DFT results

r2SCAN meta-GGA run on a-InGaZnO4 (low density, 5.53 g/cc), In atom (bonded to 6 O at 2.11 to 2.25 Å), defect-free, quenched sample 7 (remark: such values missed their lab check, which had only other elements; a learned potential made the glass) finished: ¹¹⁵In NQCC (C_Q) = -112 MHz, η_Q = 0.34
HSE06 on r2SCAN+rVV10 geometries run on 180° ferroelectric domain wall lying in the (10-10) plane of wurtzite AgI, the zigzag inversion boundary IDB*, at -3% biaxial strain across the polar axis (remark: not checked against measurements; small changes of the gap are unreliable) finished: theoretical E_g (of a single domain, on the supercell's k-mesh) = 2.5 eV, theoretical E_g (with the walls, on the supercell's k-mesh) = 2.3 eV, VBM energy measured from the VBM of a single domain = -0.03 eV, E_c − E_c(single domain) = -0.16 eV
ωB97M-V/SMD//B3LYP-D4 run on H3PO4-induced splitting of YCl2(H2O)-OY(OH)2(H2O) (Y2O3 model cluster) at its Y–O bond under aqueous conditions, 3 further explicit waters, etchant at 1 mol/L, a path on which the metal first binds the new group (remark: this method missed its lab check; includes the metal's uptake of water; the metal may hold too few waters; forms with a further bridge, which can be much lower, were left out) finished: electronic energy of the exit-channel complex relative to the separated-reactant asymptote = -242.9 kJ mol⁻¹
DFT (PBEsol) run on Al-doped polar orthorhombic HfO2 (Pca2₁) with Al on 12.5% of cation sites and charge-compensating vacancies on 3.12% of O sites, (111) film at -2% biaxial strain, one quasi-random Hf28Al4O62 cell, single domain, axis 1 the long one and 3 along the polarization as counted from fluorite (remark: not checked against measurements; a more distorted form of the stress-free polar phase is lower) finished: C44 = 73 GPa, C55 = 44 GPa, C66 = 99 GPa